Calculations on interstitial H near the interface of Al2O3 on GaN(0001) (2.0 Å into the amorphous Al2O3 from interface 2, the N face, (000-1), of GaN against Al2O3, bonded to 1 O at charge +1, bonded to 2 Al at charge -1, Fermi level at the VBM of GaN, against H2 molecules) with HSE06 hybrid DFT (remark: one site in one model; not checked against measurements) yield a formation energy, charge state +1 of -1.62 eV and a formation energy, charge state 0 of 2.55 eV.
Calculations on Ru(cyclo[C(CH2CH2)CHCHCHCH])(EtCp) adsorbed on Ru(10-11) with RPBE//rev-vdW-DF2 (remark: the same calculation in rev-vdW-DF2 missed its lab check; some starts fell apart, so it may be short-lived) yield an E_f [reference phases: Ru(s), CH₄(g), H₂(g)] of 15.58 eV.
With DD-PBE0, we obtain for nitrogen incorporated in place of oxygen in the amorphous Ga₂O₃ network (site: O, original coordination: 3 Ga (1.86, 1.86, 1.91 Å), Fermi level: CBM, reference states: ½N₂ and ½O₂) (remark: a learned potential made the glass; not checked against measurements, and a related check on crystals missed; one site in one model; includes a lasting rearrangement of the glass) a formation energy of the defect in the +1 charge state of 6.14 eV.
Calculations on Al(CH₃)₂(ads) on θ-CuAl₂(001) (Al-term., 10.9 N/nm² preadsorbed) (in-plane cell area 1.46 nm²) with rev-vdW-DF2 (remark: this method missed its lab check on clean surfaces; the surface itself rearranges; may include a further rebuilding of the surface) yield an E_f [reference phases: Al(s), CH₄(g), H₂(g)] of 0.27 eV and an adsorption energy penalty vs. the clean surface (positive = weaker binding) of -0.50 eV.